First-principles data

low-density a-InGaZnO4 (ρ = 5.24 g/cm³), O atom (bonded to 2 In, 1 Ga and 1 Zn; 2.70 Å from the defect) at interstitial H (charge -1; as a hydroxyl; nearest metals Ga at 2.4 Å, Zn at 2.5 Å, Zn at 2.5 Å, In at 2.6 Å and In at 3.1 Å) by r2SCAN (remark: not checked against measurements; a learned potential made the glass; metals trap two of the electrons, and in HSE06 such forms are almost never as stable as charge +1; includes a lasting rearrangement of the glass; without the cell's charged background, about 0.2 eV higher per unit of positive charge; with the core hole its sign may differ) -> initial-state chemical shift of the O 1s binding energy from its mean in the defect-free film 0.06 eV, initial-state ΔBE(O 1s) vs. the same atom without the defect -0.70 eV